1. the reaction SiFCH3* → CH3* + SiF* on Co/Si-terminated CoSi(100): harmonic transition-state theory on rev-vdW-DF2 (remark: this method missed its lab check on barriers) 200 °C forward rate constant, log10(k/s⁻¹) 2.4, 300 °C forward rate constant, log10(k/s⁻¹) 4.0, 400 °C forward rate constant, log10(k/s⁻¹) 5.1, log10 of the reverse rate coefficient in s⁻¹ per surface site at 300 °C, for unit coverages of the reacting species 8.3
2. the reaction CH3NHC* → CH2NHC* + H* on Ni-terminated δ-Ni2Si(100) (axes b < a < c): harmonic transition-state theory on r²SCAN+rVV10//rev-vdW-DF2 (remark: the same calculation in rev-vdW-DF2 missed its lab check on barriers) 200 °C forward rate constant, log10(k/s⁻¹) 2.1, 300 °C forward rate constant, log10(k/s⁻¹) 3.9, 400 °C forward rate constant, log10(k/s⁻¹) 5.3, log10 of the reverse rate coefficient in s⁻¹ per surface site at 300 °C, for unit coverages of the reacting species 8.4
3. the reaction AlH3(N(CH3)3)* → AlH3* + N(CH3)3* on Al-terminated θ-CuAl2(001) precovered with 15.7 Al per nm², 1.46 nm² cell: harmonic transition-state theory on optB88-vdW//rev-vdW-DF2 (remark: the same calculation in rev-vdW-DF2 missed its lab check on clean surfaces' barriers; the barrier may be too high, as the path starts above the reactants' lowest state; only an estimate, as no saddle converged; may be too fast, as any rise to the separated fragments isn't counted) 200 °C forward rate constant, log10(k/s⁻¹) 4.4, 300 °C forward rate constant, log10(k/s⁻¹) 5.9, 400 °C forward rate constant, log10(k/s⁻¹) 7.0, log₁₀ of the surface reaction probability per collision from the gas phase at 300 °C -1.7
4. breakdown of Rh(CH₂CHCH₂)(CO)₂ already adsorbed on rhodium (111) into Rh(CO)₂* and CH₂CHCH₂*: harmonic transition-state theory on rev-vdW-DF2 (remark: this method missed its lab check on barriers; DFT didn't follow the whole path) 200 °C forward rate constant, log10(k/s⁻¹) 7.6, 300 °C forward rate constant, log10(k/s⁻¹) 8.4, 400 °C forward rate constant, log10(k/s⁻¹) 9.0, log10 of the reverse rate coefficient in s⁻¹ per surface site at 300 °C, for unit coverages of the reacting species 6.9, log₁₀ of the surface reaction probability per collision from the gas phase at 300 °C 0.0
5. dissociation of adsorbed NHN into adsorbed N₂ and H on Mo(321): harmonic transition-state theory on optB88-vdW//rev-vdW-DF2 (remark: the same calculation in rev-vdW-DF2 missed its lab check on barriers) 200 °C forward rate constant, log10(k/s⁻¹) 6.8, 300 °C forward rate constant, log10(k/s⁻¹) 7.9, 400 °C forward rate constant, log10(k/s⁻¹) 8.6, log10 of the reverse rate coefficient in s⁻¹ per surface site at 300 °C, for unit coverages of the reacting species -1.1
6. the reaction AlBrI3* → AlBrI2* + I* on Al-terminated γ-TiAl(110): harmonic transition-state theory on RPBE//rev-vdW-DF2 200 °C forward rate constant, log10(k/s⁻¹) 12.2, 300 °C forward rate constant, log10(k/s⁻¹) 12.2, 400 °C forward rate constant, log10(k/s⁻¹) 12.2, log10 of the reverse rate coefficient in s⁻¹ per surface site at 300 °C, for unit coverages of the reacting species 2.7
7. the reaction Ti(CH3CH(CH3)O)(NH2)* + H* → Ti(NH2)* + CH3CH(CH3)OH* on N/Ti-terminated TiN(100): harmonic transition-state theory on optB88-vdW//rev-vdW-DF2 (remark: the same calculation in rev-vdW-DF2 missed its lab check on barriers) log₁₀(k_1/s⁻¹), forward step, per site with θ = 1 for each adsorbed reactant, T = 200 °C -14.5, log₁₀(k_1/s⁻¹), forward step, per site with θ = 1 for each adsorbed reactant, T = 300 °C -9.6, log₁₀(k_1/s⁻¹), forward step, per site with θ = 1 for each adsorbed reactant, T = 400 °C -6.2, log10 of the reverse rate coefficient in s⁻¹ per surface site at 300 °C, for unit coverages of the reacting species 10.0
8. breakdown of CH₃CC already adsorbed on iridium (111) into CH₃C* and adsorbed C: harmonic transition-state theory on optB88-vdW//rev-vdW-DF2 (remark: the same calculation in rev-vdW-DF2 missed its lab check on barriers; the saddle has no imaginary mode on a rigid slab; the barrier may be too low, as DFT didn't follow the whole path) 200 °C forward rate constant, log10(k/s⁻¹) 5.0, 300 °C forward rate constant, log10(k/s⁻¹) 6.4, 400 °C forward rate constant, log10(k/s⁻¹) 7.3, log10 of the reverse rate coefficient in s⁻¹ per surface site at 300 °C, for unit coverages of the reacting species 0.4
9. B2* dissociation into 2 B* on the Si-terminated PtSi(011) surface (lattice parameters b < a < c): harmonic transition-state theory on RPBE//rev-vdW-DF2 (remark: the saddle has no imaginary mode on a rigid slab; the barrier may be too low, as DFT didn't follow the whole path) 200 °C forward rate constant, log10(k/s⁻¹) -0.4, 300 °C forward rate constant, log10(k/s⁻¹) 1.9, 400 °C forward rate constant, log10(k/s⁻¹) 3.5, log10 of the reverse rate coefficient in s⁻¹ per surface site at 300 °C, for unit coverages of the reacting species 6.4
10. step in which adsorbed CCHCHC and adsorbed O react to give adsorbed CCHCC and adsorbed OH on Co(0001): harmonic transition-state theory on rev-vdW-DF2 (remark: this method missed its lab check on barriers) log₁₀(k_1/s⁻¹), forward step, per site with θ = 1 for each adsorbed reactant, T = 200 °C -4.7, log₁₀(k_1/s⁻¹), forward step, per site with θ = 1 for each adsorbed reactant, T = 300 °C -1.6, log₁₀(k_1/s⁻¹), forward step, per site with θ = 1 for each adsorbed reactant, T = 400 °C 0.7, log10 of the reverse rate coefficient in s⁻¹ per surface site at 300 °C, for unit coverages of the reacting species 3.6
11. elementary step *CH₃CH₂CH₂ → *CH₃CH₂CH + *H on the Ni/Si-terminated (010) facet of NiSi in the cell setting with b < a < c: harmonic transition-state theory on optB88-vdW//rev-vdW-DF2 (remark: the same calculation in rev-vdW-DF2 missed its lab check on barriers) 200 °C forward rate constant, log10(k/s⁻¹) 0.8, 300 °C forward rate constant, log10(k/s⁻¹) 3.0, 400 °C forward rate constant, log10(k/s⁻¹) 4.5, log10 of the reverse rate coefficient in s⁻¹ per surface site at 300 °C, for unit coverages of the reacting species 1.6
12. Rh(CH₃CH(CH₂)CH₃)Cl₂* → RhCl₂* + CH₃CH(CH₂)CH₃* on the Al/Rh-terminated RhAl(110) surface: harmonic transition-state theory on rev-vdW-DF2 (remark: this method missed its lab check on barriers) 200 °C forward rate constant, log10(k/s⁻¹) 5.0, 300 °C forward rate constant, log10(k/s⁻¹) 6.4, 400 °C forward rate constant, log10(k/s⁻¹) 7.3, log10 of the reverse rate coefficient in s⁻¹ per surface site at 300 °C, for unit coverages of the reacting species 4.3
13. elementary step SiN(C(CH₃)(NCH₃))(CH₃)* → Si* + Me-amd* over Ru(101̄1), Me-amd: N,N'-dimethylacetamidinate: harmonic transition-state theory on RPBE//rev-vdW-DF2 200 °C forward rate constant, log10(k/s⁻¹) 9.3, 300 °C forward rate constant, log10(k/s⁻¹) 10.1, 400 °C forward rate constant, log10(k/s⁻¹) 10.7, log10 of the reverse rate coefficient in s⁻¹ per surface site at 300 °C, for unit coverages of the reacting species 6.5
14. reaction Ir(acac)3* + H* → Ir(acac)2* + Hacac* on Si-terminated IrSi(011) (axes b < a < c), Hacac: acetylacetone (enol), acac: acetylacetonate: harmonic transition-state theory on rev-vdW-DF2 (remark: this method missed its lab check on barriers; only an estimate, as no saddle converged) log₁₀(k_1/s⁻¹), forward step, per site with θ = 1 for each adsorbed reactant, T = 200 °C -6.0, log₁₀(k_1/s⁻¹), forward step, per site with θ = 1 for each adsorbed reactant, T = 300 °C -2.6, log₁₀(k_1/s⁻¹), forward step, per site with θ = 1 for each adsorbed reactant, T = 400 °C -0.1, log10 of the reverse rate coefficient in s⁻¹ per surface site at 300 °C, for unit coverages of the reacting species -28.5
15. N(CH₃)₃* → CH₃N(CH₂)CH₃* + H* on the Al-terminated Al₃Ta(110) surface: harmonic transition-state theory on RPBE//rev-vdW-DF2 200 °C forward rate constant, log10(k/s⁻¹) -3.3, 300 °C forward rate constant, log10(k/s⁻¹) -0.5, 400 °C forward rate constant, log10(k/s⁻¹) 1.5, log₁₀ of the surface reaction probability per collision from the gas phase at 300 °C -15.4
16. the reaction cyclo[C(CH3)(SiH3)CHCHCHCH]* → cyclo[C(CH3)(SiH2)CHCHCHCH]* + H* on Sc/Si-terminated ScSi(010) (axes c < a < b): harmonic transition-state theory on rev-vdW-DF2 (remark: this method missed its lab check on barriers; the program warned about an electronic state; it probably has a faster way to split) 200 °C forward rate constant, log10(k/s⁻¹) 10.5, 300 °C forward rate constant, log10(k/s⁻¹) 11.0, 400 °C forward rate constant, log10(k/s⁻¹) 11.4, log10 of the reverse rate coefficient in s⁻¹ per surface site at 300 °C, for unit coverages of the reacting species 9.3, log₁₀ of the surface reaction probability per collision from the gas phase at 300 °C 0.0
17. SiF₂I₂* → SiF₂I* + I* on C49 TiSi₂(021) (Si-terminated, a < c < b setting): harmonic transition-state theory on optB88-vdW//rev-vdW-DF2 (remark: the same calculation in rev-vdW-DF2 missed its lab check on barriers) 200 °C forward rate constant, log10(k/s⁻¹) 11.1, 300 °C forward rate constant, log10(k/s⁻¹) 11.4, 400 °C forward rate constant, log10(k/s⁻¹) 11.6, log₁₀ of the surface reaction probability per collision from the gas phase at 300 °C -1.3
18. the reaction SiBr2Cl2* → SiBr2Cl* + Cl* on Mo/Si-terminated tetragonal MoSi2(110): harmonic transition-state theory on rev-vdW-DF2 (remark: this method missed its lab check on barriers; the barrier may be too low, as DFT didn't follow the whole path) 200 °C forward rate constant, log10(k/s⁻¹) 8.7, 300 °C forward rate constant, log10(k/s⁻¹) 9.4, 400 °C forward rate constant, log10(k/s⁻¹) 9.9, log10 of the reverse rate coefficient in s⁻¹ per surface site at 300 °C, for unit coverages of the reacting species 4.0, log₁₀ of the surface reaction probability per collision from the gas phase at 300 °C 0.0
19. loss of one CH₃C(CH₂)CH₃ ligand from Ru(CH₃C(CH₂)CH₃)Cl(CO)₃* to form RuCl(CO)₃* and CH₃C(CH₂)CH₃* on aluminum-terminated RuAl(100): harmonic transition-state theory on rev-vdW-DF2 (remark: this method missed its lab check on barriers; only an estimate, as no saddle converged) 200 °C forward rate constant, log10(k/s⁻¹) 11.1, 300 °C forward rate constant, log10(k/s⁻¹) 11.6, 400 °C forward rate constant, log10(k/s⁻¹) 12.0, log10 of the reverse rate coefficient in s⁻¹ per surface site at 300 °C, for unit coverages of the reacting species 4.6
20. decomposition of adsorbed Ni(C₂H₄)Cl to adsorbed NiCl and adsorbed C₂H₄ on Al/Ni-terminated NiAl(110): harmonic transition-state theory on RPBE//rev-vdW-DF2 (remark: only an estimate, as no saddle converged) 200 °C forward rate constant, log10(k/s⁻¹) 4.5, 300 °C forward rate constant, log10(k/s⁻¹) 6.1, 400 °C forward rate constant, log10(k/s⁻¹) 7.2, log10 of the reverse rate coefficient in s⁻¹ per surface site at 300 °C, for unit coverages of the reacting species 13.1
21. reaction cyclo[C(CH2CH3)CH2CH2CHCH]* → EtCpH* + H* on Co/Si-terminated CoSi2(110), EtCpH: 1-ethylcyclopentadiene: harmonic transition-state theory on rev-vdW-DF2 (remark: this method missed its lab check on barriers) 200 °C forward rate constant, log10(k/s⁻¹) 6.9, 300 °C forward rate constant, log10(k/s⁻¹) 7.9, 400 °C forward rate constant, log10(k/s⁻¹) 8.6, log10 of the reverse rate coefficient in s⁻¹ per surface site at 300 °C, for unit coverages of the reacting species 7.5
22. Al–Cl bond cleavage in Al(CH₃CH(CH₂)CH₃)Cl₂* yielding Al(CH₃CH(CH₂)CH₃)Cl* and Cl* on the Al/Ir termination of IrAl(110): harmonic transition-state theory on rev-vdW-DF2 (remark: this method missed its lab check on barriers; the saddle has no imaginary mode on a rigid slab) 200 °C forward rate constant, log10(k/s⁻¹) 9.5, 300 °C forward rate constant, log10(k/s⁻¹) 10.1, 400 °C forward rate constant, log10(k/s⁻¹) 10.5, log10 of the reverse rate coefficient in s⁻¹ per surface site at 300 °C, for unit coverages of the reacting species 10.4, log₁₀ of the surface reaction probability per collision from the gas phase at 300 °C 0.0
23. reaction Ni(CH2CHCH2)(Cp)* → Ni(CH2CHCH2)* + (Cp)* on Ni(111): harmonic transition-state theory on RPBE//rev-vdW-DF2 (remark: the saddle is mainly another motion than the bond's breaking; the reactant is unbound in this method, so this means little) 200 °C forward rate constant, log10(k/s⁻¹) 4.9, 300 °C forward rate constant, log10(k/s⁻¹) 6.1, 400 °C forward rate constant, log10(k/s⁻¹) 7.0
24. SiIOCH(CH₂N(CH₃)₂)(CH₃)* → SiOCH(CH₂N(CH₃)₂)(CH₃)* + I* on the Si-terminated NiSi₂(111) surface: harmonic transition-state theory on optB88-vdW//rev-vdW-DF2 (remark: the same calculation in rev-vdW-DF2 missed its lab check on barriers; close to its periodic image, so may depend on the cell's size) 200 °C forward rate constant, log10(k/s⁻¹) 12.1, 300 °C forward rate constant, log10(k/s⁻¹) 12.2, 400 °C forward rate constant, log10(k/s⁻¹) 12.3, log10 of the reverse rate coefficient in s⁻¹ per surface site at 300 °C, for unit coverages of the reacting species 10.8